First-principles data

According to HSE06+D3, CClN in R3m has a computed smallest direct gap of 7.687 eV and a hole mass (harmonic mean over directions) of 1.997 m_e.

At the r²SCAN+D4 level, ZnCaAsI in R-3m (under +5.4% shear between [1-100] and [0001]) shows a computed smallest direct gap of 1.051 eV.

According to PBEsol, Sc2GeO4 in Fd-3m (at 12 GPa) has a computed smallest direct gap of 2.105 eV.

At the PBEsol level, Al6YBN8 in P3m1 shows a computed smallest direct gap of 2.640 eV.